DFT results

Crystal & Space group & Method & Volume [Å³/atom] \\
\hline
KCu$_{2}$O$_{4}$ & Cmmm & r2SCAN & 15.3 \\
NbNi2Pt6 & P-31m & PBE & 14.9 \\
TiCuGe$_{2}$ & P4/nmm & PBEsol & 14.6 \\
LaRe$_{2}$ & Fd$\bar{3}$m & PBE & 20.1 \\
LaY$_{2}$Ni$_{9}$ & R$\bar{3}$m & r2SCAN & 14.4 \\
Hg2Ti5N4 & P-3m1 & r2SCAN & 12.2 \\
CsCu2NbTe4 & Pma2 & r2SCAN+rVV10 & 35.4 \\
Rb$_{2}$NbVO$_{6}$ & Pmc2$_{1}$ & r2SCAN & 17.9 \\